At the HSE06@PBE level, a sheet of GaTe in R3m (1 layer) shows an electron affinity (EA) of 3.54 eV.
According to PET-OMat-S (machine-learned potential), the (001) surface of IrPd2NiGe2 in P-4m2 (12.9 Å film) has a surface energy of 1.08 J/m2.
According to r²SCAN+D3(BJ)-ATM, LaIrP(110) in I4$_1$md (d$_{slab}$ = 8.7 Å) has an electronic density of states near the Fermi level (within about 0.2 eV) of 0.500 states/eV per atom.
According to GGA-PBE, ZrSiO$_4$ in I4$_1$/amd has a theoretical lowest direct bandgap of 4.984 eV.